Computed values

gaseous SiF3(OEt)⁻, doublet, anion of: ethoxytrifluorosilane by ωB97X-D3(BJ) (remark: the ion is at best metastable) -> length of the shortest bond between central Si and ligand F 1.639 angstrom, maximum Si–F distance (central atom to ligand) 1.690 angstrom, Si–O separation 1.741 angstrom, θ_min(F–Si–F) 94 deg, maximum bond angle θ(F-Si-F) 105 deg, smallest ∠(F–Si–O) 92 deg
gaseous SiF4(NHMe2), name: (dimethylamine)tetrafluorosilicon by ωB97X-D3(BJ) -> length of the shortest bond between central Si and ligand F 1.607 angstrom, maximum Si–F distance (central atom to ligand) 1.612 angstrom, Si–N separation 2.068 angstrom, θ_min(F–Si–F) 96 deg, maximum bond angle θ(F-Si-F) 120 deg, smallest ∠(F–Si–N) 84 deg
gaseous SiF4(thf)⁺, doublet, in loosely held pieces, cation of: tetrafluoro(tetrahydrofuran)silicon by ωB97X-D3(BJ) -> minimum interatomic separation between Si and F 1.557 angstrom, Si–O separation 4.076 angstrom
gaseous SiF4(NH3)⁺, doublet, in loosely held pieces, cation of: amminetetrafluorosilicon by ωB97X-D3(BJ) -> minimum interatomic separation between Si and F 1.556 angstrom, Si–N separation 4.343 angstrom
gaseous SiF3(acac)⁺, doublet, rearranged, cation of: (acetylacetonato)trifluorosilane by ωB97X-D3(BJ) -> minimum interatomic separation between Si and F 1.559 angstrom, minimum interatomic separation between Si and O 1.687 angstrom